{"compound": "amorphous Si67Zr17Al9Ca7 oxynitride with 28% N", "method": "r2SCAN", "remark": "a learned potential made the glass", "static k value": 8.93}
{"compound": "amorphous Si70Mg30 oxynitride with 60% N", "method": "r2SCAN", "remark": "a learned potential made the glass", "static k value": 9.02}
{"compound": "amorphous 71HfO2–23.2La2O3–5.8Ta2O5 (mol%)", "method": "r2SCAN", "remark": "a learned potential made the glass", "static k value": 22.4}
{"compound": "amorphous 23.5Al2O3–42ZnO–34.6SnO2 (mol%)", "method": "r2SCAN", "remark": "a learned potential made the glass", "static k value": 11.9}